DFT results

Cd2InSbO2 (I4/mmm) (at 7.5 GPa) was studied in PBEsol, where its volume strain εV equals -7.079 %.